compound & symmetry & case & functional & remark & Griffith work of fracture after relaxation (both fracture surfaces together) [J m⁻²] \\
\hline
hexagonal Ru & P6$_3$/mmc & (0001) cleavage with Zn replacing Ru atoms at the fracture plane, Zn areal density 3.95 nm⁻², i.e. 1 per 4 in-plane primitive cells, uncharged cell, interlayer spacing 2.13 Å at the cut & PBEsol on rescaled r2SCAN geometries & not checked against measurements; may be of another magnetic state & 5.26 \\